Li4YTaO6 [C2] (+1.6% strain applied along the [100] axis) was studied in PBE0@PBE, where its calculated bandgap equals 6.59 eV.